DFT results

* CaNb2S4 (space group Pbcm): r²SCAN conduction-band effective mass along b 0.53 m_0, a-axis electron effective mass 0.92 m_0, conduction-band effective mass along c 0.98 m_0
* SiO2 (space group C2/m): r²SCAN electron m* at 9° relative to the a–b plane normal 0.57 m_0, conduction-band effective mass at 9° from the a axis 0.60 m_0, conduction-band effective mass along b 0.69 m_0 [experiment: SiO2 (amorphous): electron mass 0.5 m_e (film, tunnelling effective mass, thermally grown thin oxide, Fowler-Nordheim tunnelling)]
* Ba2CoRuO6 (space group Cm): r²SCAN+U a-axis electron effective mass 1.4 m_0, conduction-band effective mass along b 2.5 m_0
* C10H21Cl2N3OPt (space group P-1): r²SCAN+rVV10 me* (14° from [110]) 3.4 m_0, me* (8° from [1−10]) 13 m_0
* FeTa2F12 (space group P-1): r²SCAN+U+rVV10 me* (13° from [1−11]) 7.6 m_0, me* (15° from [1−10]) 9.6 m_0, me* (17° from [110]) 41 m_0
* CaBiGaO5 (space group C2/c): r²SCAN conduction-band effective mass at 8° from the a axis 0.38 m_0, conduction-band effective mass along b 0.39 m_0, electron m* at 8° relative to the a–b plane normal 0.44 m_0
* C15H17F2NO (space group P-1): r²SCAN+rVV10 a-axis electron effective mass 1.3 m_0, effective electron mass along a direction 11° from [010] 27 m_0
* C6H20Cl2N4O4S (space group C2/c): r²SCAN+rVV10 conduction-band effective mass along b 1.5 m_0, conduction-band effective mass along the [101] axis 2.1 m_0, effective mass mn* for electrons 30° away from the c axis 3.8 m_0